Calculated properties

- non-crystalline In–Ga–Zn oxide with [In]:[Ga]:[Zn] = 2:1:3, no defects introduced: LAK on r²SCAN geometries (remark: such values missed their lab check; a learned potential made the glass) mean size of the quadrupole coupling C_Q of ⁶⁷Zn, highest of 7 quenched samples 23.5 MHz, 1σ spread of the average magnitude of the ⁶⁷Zn nuclear quadrupole coupling constant (C_Q) over 7 quenched structures 1.6 MHz, gallium-71 mean absolute C_Q (average of 7 quenched samples) 15.1 MHz, average magnitude of the ⁷¹Ga quadrupole coupling constant C_Q, minimum of 7 quenched samples 13.6 MHz, gallium-71 mean absolute C_Q (max of 7 quenched samples) 16.8 MHz, 1σ configurational spread of the mean ⁷¹Ga quadrupole coupling magnitude C_Q among 7 quenched configurations 1.1 MHz
- S substituting for one Mo atom at a depth of 2.5 Å in Mo(111): BEEF-vdW on rescaled rev-vdW-DF2 geometries (remark: the same calculation in rev-vdW-DF2 missed its lab check on pure metals) formation energy of substitutional S on the Mo site relative to H2S(g) − H2(g) and Mo(s) 1.61 eV, solute segregation energy (zero at the corresponding site 5.2 Å deep, negative where this site is more stable) -0.02 eV
- V_As near the interface of coherently strained In0.5Al0.5As on In0.5Ga0.5As(001), 2.2 Å into In0.5Al0.5As from interface 1, local environment 2 Al + 2 In: hybrid DFT (HSE06) (remark: one site in one model; one charge is only metastable; the defect moves or rebonds away from this site; includes a wider rearrangement of the stack; not converged with the cell's size; this method missed its lab check) vertical transition level relative to the valence band maximum of In0.5Ga0.5As, q = -2 → -3 1.36 eV, ionic relaxation energy in charge state -3 after a vertical transition from charge state -2 0.27 eV, vertical transition level relative to the valence band maximum of In0.5Ga0.5As, q = -3 → -2 0.84 eV, ionic relaxation energy in charge state -2 after a vertical transition from charge state -3 0.25 eV, offset ΔQ of the potential energy minima in the configuration coordinate diagram, -2/-3 6.2 amu^½ Å
- amorphous In2O3, O atom (bonded to 4 In; 3.87 Å from the defect) at interstitial H (charge +1; as a hydroxyl; nearest metals In at 2.4 Å, In at 2.7 Å, In at 2.7 Å, In at 2.8 Å and In at 2.8 Å): LAK on r²SCAN geometries (remark: such values missed their lab check; a learned potential made the glass) NQCC C_Q for ¹⁷O 3.03 MHz
- ligand-exchange pathway from SnCl4 + BBr3 to SnBrCl3 + BBr2Cl in the gas phase: PBE0-D3(BJ)//ωB97X-D3(BJ) (remark: not checked against measurements) ΔH of reaction at 298 K -25.8 kJ mol⁻¹
- grain-boundary diffusion of N along the (11-23)[1-100] symmetric tilt boundary of hcp Ru: RPBE (remark: the same calculation in r2SCAN missed its lab check) energy of the segregated solute minus that at its most stable site in bulk Ru -1.42 eV
- α-quartz SiO2(10-10) with 7.6 vicinal silanols per nm², after replacing 7.6 OH per nm² by Cl, cell area 1.31 nm²: r²SCAN+rVV10 (remark: from a provisional projection) average Cl–Si ICOHP of added Cl bonded to 1 Si -8.35 eV, mean Cl-Si bond order (ICOBI) for added Cl bonded to 1 Si 0.92
- cassiterite (tin dioxide), Au-for-Sn substitution, total spin moment of 0 μB in the +1 charge state and 1 μB in the 0 charge state: DD-r²SCAN + one-dimensional multiphonon theory with HSE06 coupling (remark: from an extrapolated curve; such values missed their lab check badly, and real capture can be far faster) electron capture cross-section σn at 300 K via direct multiphonon emission, defect charge q = +1 before capture 6.9e-15 cm²
- a-ZnSnO3, reaction Zn-O + H2 → Zn-H + H-O of one molecule with one Zn-O bond, product, at a typical 2.07 Å Zn–O bond, attacked Zn bonded to 4 O, leaving O to 3 Zn and 1 Sn at 80°, 109° and 125° to the bond: r²SCAN+rVV10 (remark: a learned potential made the glass; other bonds change too; reducing the cations instead may be far more favourable) Zn···O separation of the attacked centre and the leaving atom 2.68 Å, Zn–H distance (attacked atom to the molecule's attacking atom) 1.78 Å, r(attacking H···transferred H) 1.43 Å, leaving O–transferred H separation 1.00 Å
- interstitial H in a non-crystalline In-Ga-Zn mixed oxide (In:Ga:Zn = 3:2:1 by moles of metal), EF at CBM, ½H2 as reference state, 174-atom structure no. 4: DD-PBE0 (remark: a learned potential made the glass; not checked against measurements) most-stable-site formation energy (charge -1, OH plus two adjacent trapped electrons) -0.14 eV
- B1 magnesium oxide, complex formed by a Sc-for-Mg substitution and a Mg vacancy defect, lowest-energy configuration for each charge state: DD-r²SCAN (remark: the supercell may bias an open shell's anisotropy; not checked against measurements) P_min (q = 0), lowest principal value of the elastic dipole tensor Pij (P > 0 for expansion) 4.2 eV, median of the three elastic dipole tensor eigenvalues for the defect with charge 0 (positive when the crystal tends to expand) 6.7 eV, highest principal component of the elastic dipole tensor, P_max (charge state 0, positive for expansion of the host) 7.5 eV
- ordered Hf0.5Zr0.5O2 (Pc), complex formed by a Mg-for-Hf substitution and an O vacancy defect, ordered phase of the alloy, minimum-energy defect configuration at each q: DFT (r2SCAN) (remark: the supercell may bias an open shell's anisotropy; not checked against measurements) sensitivity of the defect formation energy to biaxial tensile strain in the (001) plane, charge state -1, electron chemical potential at the VBM 31 meV/%, strain sensitivity of the charged-state formation energy at the VBM, q = -1, uniaxial tensile stress along [100], signed per unit tensile strain 43 meV/%
- the aqueous oxidation of the Si-H bond of SiH(CH3)2-H (a cluster model of hydrogen-rich SiC or SiCO) by H2O2, 3 further explicit waters, etchant at 1 mol/L, an alternative to the lowest path found, multistep oxidation: ωB97M-V/SMD//B3LYP-D4 (remark: this method missed its lab check) ΔG‡ at 25 °C (maximum rise in G from the reactants or any prior minimum) 158.5 kJ mol⁻¹
- silicon-I, complex formed by Pt at a substitutional site and the Li interstitial, charge 0, Cs but nearly C3v symmetry, atom: the defect's Li, with 9 Si and 1 Pt as neighbours: DFT (r2SCAN) (remark: the ground state's spin is unsure; may depend on the cell's size and k-points) maximum eigenvalue of the atom's 3×3 on-site Hessian block (all other atoms frozen) 5.17 eV/Å², on-site force constant along the intermediate principal axis (all other atoms fixed) 4.27 eV/Å², on-site IFC (softest axis, other atoms fixed) 4.09 eV/Å²
- amorphous In-Ga mixed oxide with a molar In-to-Ga ratio of 1:2, O atom (neighbours Ga at 1.84 Å (which has 4 O), Ga at 1.84 Å (4 O), In at 2.14 Å (7 O)), sample 3, generated by quenching, no defect introduced, smeared by 1 eV, energy axis anchored to the peak position measured for ZnO: LAK with a full core hole on r²SCAN geometries (remark: not checked against measurements; a learned potential made the glass) absolute height of the 1st of 3 peaks in the oxygen K-edge absorption spectrum 1.06 Mb, O K-edge XAS intensity at the top of peak 2 of 3 (as a cross section) 0.95 Mb, O K-edge XANES intensity at the top of peak 3 of 3 (as a cross section) 0.41 Mb
- gaseous SiF3(StBu), name: (tert-butanethiolato)trifluorosilane: binary-encounter-Bethe (BEB) theory on G0W0 levels//ωB97X-D3(BJ) (remark: not checked against measurements) electron energy at which the ionization cross section peaks 82 eV
- Nb4N3 (I4/mmm), Ti migration by the vacancy mechanism, on Nb's site, paired with a vacancy of Nb: optB86b-vdW on r²SCAN geometries (remark: the same calculation in r2SCAN missed its lab check) extrinsic diffusion activation energy (fixed vacancy concentration) 3.53 eV
- Cl on O's site in amorphous In-Ga oxide (In:Ga = 3:1), mean over sites: DD-PBE0 (remark: a learned potential made the glass; not checked against measurements; the sites that gave a value needn't be typical; some of the neutral vacancies are shallow in r2SCAN, and may ionise in a larger cell) Fermi level, counted upwards from the conduction band minimum, at which the ion takes two electrons and parts into a neutral O vacancy and a distant ion (charge +1) 0.61 eV
- N on Si's site near the interface of HfO2 on Si(001), 1.8 Å into the Si from interface 1, the upper (001) face of Si against HfO2: hybrid DFT (HSE06) (remark: one site in one model; shallow levels aren't counted; includes a wider rearrangement of the stack) defect charge stable across the Si bandgap -1 e
- RuTi (Pm-3m), Ta migration by the vacancy mechanism, starting from Ta on Ru's site and a vacancy of Ru, whose lowest pair has Ta moved to Ti's site: DFT (r2SCAN) Bader atomic charge of tantalum in the transition-state configuration -0.48 e, local magnetic moment on Ta in the transition state 0 Bohr magnetons, defect relaxation volume in the saddle-point configuration 6.4 Å^3, minimum Ta-Ti distance at the transition state 2.67 Å, minimum Ta-Ru distance at the transition state 3.02 Å
- a free-standing (-111) film of 6 cation layers cut from monoclinic (P21/c) ZrO2, 2×1 cell, bare, doped with 2 Y for Zr and 1 O vacancy per 89 Å² cell, dopants in the middle layers: r²SCAN+rVV10 (remark: not checked against measurements) layer-resolved mean bond-vector change on doping, cation layer 1 from either surface, face-averaged 0.03 Å, layer-resolved mean bond-vector change on doping, cation layer 2 from either surface, face-averaged 0.06 Å, layer-resolved mean bond-vector change on doping, cation layer 3 from either surface, face-averaged 0.15 Å
- (0001) surface of β-Si3N4 bearing 6.0 NH2 and 6.0 NH per square nanometer, band of the bend of NH bonded to two Si (mixed with the antisymmetric Si-N stretch of NH bonded to two Si; the higher in wavenumber of 2 such; one mode per cell) at the reacting site after the step N-H* + MoF6 → N-MoF5* + HF, simulation cell of 1.5 nm²: r²SCAN+rVV10 (remark: other bonds also changed, which the equation doesn't show; the product may have lower forms) proportion of the band due to the named motion 78 %
- amorphous InGaZnO4, Zn atom (bonded to 4 O; 2.63 Å from the defect) at an O vacancy holding one H (charge -1; as H on metal; the missing O was bonded to 1 In and 2 Ga; nearest metals Ga at 1.7 Å, Ga at 1.8 Å, In at 2.4 Å, Zn at 2.8 Å and Zn at 3.2 Å): HSE06 on r²SCAN geometries (remark: such values missed their lab check; a learned potential made the glass; metals trap two of the electrons, and in HSE06 such forms are almost never as stable as charge +1; the sign means little, as η is near 1) QCC C_Q for Zn-67 -29.2 MHz
- Ge(111), with one H on each top Ge atom, etch step (*Ge)3Ge(OCH3) + H2O(g) → (*Ge)2Ge(OCH3)(OH) + *GeH (H2O breaking the Ge-Ge back bond), 1.25 nm² cell: rev-vdW-DF2//r²SCAN+rVV10 (remark: r2SCAN+rVV10 missed its lab check on barriers) intrinsic activation barrier (referenced to the adsorbed reactants) 2.06 eV, ΔETS vs. isolated reactants 1.74 eV, reverse activation energy 0.94 eV
- layered hexagonal AlN with its layers held flat and P on 2.08% of the anion sites, no applied stress or strain, modeled with an Al48PN47 cell: r²SCAN+rVV10 Bader charge of Al (average) 2.52 e, Bader charge of N (average) -2.53 e, Bader charge of P (average) -2.45 e
- monoclinic arsenic triselenide (P21/c), Nb-for-As substitution, 4e site, 3-fold Se coordination, ⟨d⟩ = 2.43 Å: r²SCAN+rVV10 with HSE06 band edges zero-phonon line (ZPL) for electron capture at q = +1 1.11 eV, dFC (electron capture, initial charge state +1) 0.28 eV, average vibrational quantum for electron capture by a centre of charge +1 15 meV, classical nonradiative multiphonon (NMP) barrier for electron capture in charge state +1 0.63 eV, emission bandwidth at 300 K for electron capture by a center of charge +1 0.29 eV
- α-gallium nitride, complex formed by a F-for-N substitution and a Mn-for-Ga substitution, charge +1, spin 5/2, about Cs symmetry, nucleus: Ga with 4 N at 1.90 to 1.97 Å, 3.2 Å from the atom with the most spin, mean of 2 alike: r²SCAN on HSE06 geometries (remark: the sign means little, as η is near 1) ⁶⁹Ga quadrupole coupling constant 11.3 MHz
- pre-reaction complex for the gas-phase abstraction reaction MoF5 + SiCl3 → MoF4 + SiCl3F, multiplicity = 3: ωB97M-V//ωB97X-D3(BJ) (remark: not checked against measurements) relative enthalpy ΔH at 298 K (isolated reactants taken as zero) -26.3 kJ mol⁻¹
- gaseous POBr, name: bromooxophosphorus: binary-encounter-Bethe (BEB) theory on Hartree-Fock orbitals with an ωB97M-V threshold (remark: this method missed its lab check) peak electron-impact TICS 7.85 Å²
- 4H-silicon carbide (P63mc), complex formed by a S-for-C substitution and the F interstitial, 4H polytype, charge -1, on the C site with 4 Si at 1.88 to 1.90 Å, atom: Si with 3 C at 1.85 to 1.86 Å, 1 S at 2.30 Å and 3 Si at 2.53 to 2.55 Å, 2.3 Å from the defect: DFT (r2SCAN) Si Bader charge q (ground state) 2.09 e, defect-induced change in the Bader charge on silicon -0.65 e
- the reaction H2O* + O* → 2 OH* on Ni-terminated δ-Ni2Si(100) (axes b < a < c) precovered with 15.3 Si per nm², 1.05 nm² cell: harmonic transition-state theory on optB88-vdW//rev-vdW-DF2 (remark: the same calculation in rev-vdW-DF2 missed its lab check on clean surfaces' barriers) log10 of the reverse rate constant in s⁻¹ at 300 °C, per site at unit coverages 9.9
- non-crystalline In–Ga–Zn oxide with [In]:[Ga]:[Zn] = 5:1:6, O atom (bonded to 3 In and 1 Zn; 3.67 Å from the defect) at interstitial H (charge -1; as a hydroxyl; nearest metals Zn at 2.6 Å, In at 2.7 Å, Ga at 2.8 Å, Zn at 2.8 Å and In at 2.8 Å): LAK on r²SCAN geometries (remark: such values missed their lab check; a learned potential made the glass; it may ionize in a larger cell; metals trap two of the electrons, and in HSE06 such forms are almost never as stable as charge +1) NQCC C_Q for ¹⁷O 2.77 MHz